Computed values

- orthorhombic Sc2CoNi2Si (001) surface (#63): RPBE RPBE molecular adsorption energy of N2 -0.71 eV
- cubic Zn2Ge3O8 (#212): an optimally tuned hybrid (PBE-based) short-range HFX fraction αSR (tuned) 27.3 %, spatial spread of the Wannier orbital on which the hybrid functional is tuned 0.87 Å²
- CuAlSi2P4 (I-4): the study of doping limits (r2SCAN, against HSE06's band edges) lowest Fermi level attainable by p-type doping, referenced to the VBM 0.33 eV, n-type doping limit (E_CBM − EF) 0.01 eV
- orthorhombic Sc3As (#63): DFT-r2SCAN ΔEf -0.76 eV/atom
- monoclinic Ti2RuIr2GeSi (010) surface (#9): DFT-r2SCAN E_surf 2.14 J/m^2
- hexagonal Ta3CdP2S2 (#187): DFT-r2SCAN ΔEf -0.98 eV/atom
- Ce4Tc7Ge6 (Im-3m): DFT-PBEsol average volume per atom 17.3 Å³ per atom
- orthorhombic Ba16LaCu7TaTe7O48 (#65): DFT-r2SCAN crystal density 6.85 g/cc, energy relative to the most stable decomposition products 27 meV atom⁻¹, atomisation energy per atom 4.96 eV/atom
- orthorhombic TlYZnS3 (010) surface (#63): HSE06, as a correction to r2SCAN E_vac − E_VBM (HSE06) 5.02 eV, electron affinity (EA) from the HSE06 hybrid functional 1.86 eV
- orthorhombic La3Cu5 (#63): DFT-r2SCAN compression modulus 53 GPa
- cubic Ni31FeO32 (#221): r2SCAN+U ΔEf -1.24 eV/atom
- trigonal ThPo2 (#164): r2SCAN+U+rVV10 average volume per atom 42.1 Å³ per atom